At the r2SCAN + spin-orbit coupling level, holes in Ga2GeS in I-42d, tetragonal (remark: The undoped crystal's own electrons and holes change the coefficient by 10 μV/K or more up to 10¹⁸ per cm³ at 900 K, and the second set's often at heavier doping and lower temperature too. Those values hang on the gap, and on giving electrons and holes the same relaxation time. r2SCAN usually makes a gap too narrow. HSE06 gives these bands a gap of 1.54 eV) shows a Seebeck coefficient at 300 K (doping 1e+18 per cm³) of 582 μV/K, a Seebeck coefficient at 300 K (doping 1e+19 per cm³) of 389 μV/K, a Seebeck coefficient at 300 K (doping 1e+20 per cm³) of 224 μV/K and a Seebeck coefficient at 300 K (doping 1e+21 per cm³) of 90 μV/K.

According to HSE06 + spin-orbit coupling, electrons in Na3As-type Na3P has a Seebeck coefficient at 300 K (doping 1e+18 per cm³) of -240 μV/K, a Seebeck coefficient at 300 K (doping 1e+19 per cm³) of -86 μV/K and a Seebeck coefficient at 300 K (doping 1e+20 per cm³) of -24 μV/K.